Computed values

Task: estimate the PET-OMAD-S (machine-learned potential) result for Pb2Cd2S3Se in R-3m.
Answer: formation enthalpy -0.5 eV per atom

Task: estimate the optB86b-vdW result for N2OScTa in Ima2.
Answer: hole eff. mass (directional harmonic avg.) 0.395 m₀

Task: estimate the HSE result for GaSiTi in Cmcm (-2.4% biaxial strain in the (001) plane).
Answer: DOS near EF (about ±0.2 eV) 0.329 states/eV per atom, strain energy 14.84 meV/atom and average of the two in-plane principal stresses (tension taken as positive) -6.992 GPa

Q: What does SevenNet-0 (machine-learned potential) give for Pb3Sn3Se2Te4 in C2/m?
A: The GH is 19.46 GPa, the E_VRH is 50.02 GPa, the Hill-averaged Poisson ratio is 0.285, the longitudinal wave speed cL in a polycrystal is 3.034 km s⁻¹, the shear sound speed (polycrystalline) is 1.663 km s⁻¹ and the Debye temperature from elastic constants is 173.2 K.

Task: estimate the r²SCAN result for Ti4C2GeZn in P-6m2 (on the lattice of Ti4C2GeSn).
Answer: DOS near EF (about ±0.2 eV) 0.442 states/eV per atom

Task: estimate the GGA-PBEsol result for MgS2 in Pa-3 (-1% biaxial strain in the (001) plane).
Answer: mean atomic volume 18 Å3/atom

Task: estimate the GGA-PBEsol result for As2O6Ra in P-31m (remark: without LO-TO splitting).
Answer: highest Γ-point phonon frequency 716 cm⁻¹

Q: What does GGA-PBEsol give for RhSn2 in I4/mcm?
A: The lowest optical phonon frequency at Γ (imaginary shown as negative) is 92.96 cm⁻¹.

Task: estimate the HSE06+D3 result for As2F2O6Ti in P-3m1 (on the lattice of HfAs2O6F2).
Answer: calculated electronic band gap 4.0 eV

Q: What does r²SCAN give for IrKSe2 in P-3m1?
A: The formation enthalpy is -0.8 eV per atom.

Q: What does GGA-PBEsol give for PdPtNi8 in P4/m?
A: The DOS near EF (about ±0.4 eV) is 1.475 states/eV per atom, the spin polarization ratio near the Fermi energy is -61.30 %, the GH is 95.09 GPa, the E_VRH is 250.7 GPa, the highest Gamma-point phonon wavenumber of the calculated cell is 275.2 cm⁻¹ and the highest spin magnetic moment among all atomic sites is 0.693 μB.

Task: estimate the r²SCAN result for Ba2GaNbO6 in Fm-3m (-3% biaxial strain in the (111) plane).
Answer: a 7.954 Å, volumetric mass density 7.051 g cm⁻³, mean nearest-neighbour (NN) spacing 2.141 Å, minimum first-shell distance around Nb 1.983 Å, longest Nb–neighbour distance in the first coordination sphere 1.983 Å and out-of-plane strain ε⊥ for the (111) orientation 1.813 %